According to r2SCAN, harmonic, brannerite-type thorium titanate (element: Th) has a square root of the one-axis MSD of thorium atoms at 298 K calculated with the r²SCAN functional of 0.099 Å.